Simulation summary

formula	space group	method	result
C3H10Cl2N2Pt	Pbcm	r2SCAN+rVV10	electric field gradient Vzz at N -2.54 ×10²¹ V/m²; η of the EFG at N 0.90; abs(CQ) for N 1.25 MHz; highest N NQR frequency 1.22 MHz; electric field gradient Vzz at Cl 16.2 ×10²¹ V/m²; η of the EFG at Cl 0.15
Ba3GaSb3	Cmce	r2SCAN+rVV10	electric field gradient Vzz at Ga -1.74 ×10²¹ V/m²; η of the EFG at Ga 0.90; abs(CQ) for Ga 7.21 MHz; highest Ga NQR frequency 4.06 MHz
O3TiZn	P-1, No. 2	r²SCAN	electric field gradient Vzz at Zn -4.63 ×10²¹ V/m²; η of the EFG at Zn 0.86; abs(CQ) for Zn 13.7 MHz; highest Zn NQR frequency 3.70 MHz; electric field gradient Vzz at Ti 3.05 ×10²¹ V/m²; η of the EFG at Ti 0.74
FGaMoO4	P4/nmm, No. 129	r²SCAN	electric field gradient Vzz at F 14.4 ×10²¹ V/m²; η of the EFG at F 0.00